First-principles data

In3Ga2P2As3 (010) surface in Cm, film thickness 4.1 Å by MACE-MPA-0 (machine-learned potential) -> surface energy per unit area 0.45 J/m²
Sc3Si5 in P31m, neutral Si vacancy (6-fold site), 24-atom cell by AM05 -> mean density of states in a window of roughly ±0.4 eV centred on EF 0.381 states/eV per atom
HfRhSi, film, in (100) orientation,, ≈13-Å-thick layer by PBEsol -> mean density of states in a window of roughly ±0.2 eV centred on EF 0.667 states/eV per atom
HoAu2 in I4/mmm by r2SCAN -> net magnetization 1.31 μ_B/atom
InAlPSb in P21/m by HSE06 -> theoretical band gap 0.00 eV
NaIO3 (100) surface in Pnma, film thickness 9.6 Å by HSEsol -> theoretical Eg (direct) 5.056 eV
Cd2HgO3 in Imm2 by HLE17 -> me* 0.09 m_0
BaBiS2F (101) surface in P4/nmm, film thickness 11.8 Å by LDA (remark: doubtful: it includes the strain energy of another functional's geometry) -> surface energy per unit area 0.73 J/m²
BaMg2O3 (100) surface in Immm, film thickness 5.3 Å by HISS (remark: doubtful: it includes the strain energy of another functional's geometry) -> surface energy per unit area 1.46 J/m²
RhPSe (001) surface in P213, film thickness 11.6 Å by HSE06 -> theoretical Eg (direct) 0.747 eV
In2Al2PSb3 in P-4m2, As substituting for P, 1 in 4 by r2SCAN -> lattice parameter a 4.396 angstrom, c-axis lattice parameter 12.44 angstrom, average bond length at the dopant site (4 nearest neighbors) 2.673 angstrom, relative change in mean atomic volume 0.641 %
MgLaSn in P-62m by BEEF-vdW -> mean density of states in a window of roughly ±0.4 eV centred on EF 0.796 states/eV per atom